First-principles data

We ran GFN1-xTB (tight binding) on Ti₃NbC₂N₂ in Cmmm and found that its lowest optical phonon at the zone centre (negative if imaginary) is 72.22 cm⁻¹.
We ran r2SCAN on AgMn₂GaTe₄ in I4̄2m (fixed AgZn₂GaTe₄ cell) and found that its lowest optical phonon at the zone centre (negative if imaginary) is 28.65 cm⁻¹.
We ran SevenNet-0+D3(BJ) (machine-learned potential) on Sn₂GeSiO₈ in C2/m and found that its lowest optical phonon at the zone centre (negative if imaginary) is 117.1 cm⁻¹.
We ran r2SCAN on PbMn2O6 in P-31m (remark: not the ground state) and found that its lowest optical phonon at the zone centre (negative if imaginary) is 136.0 cm⁻¹.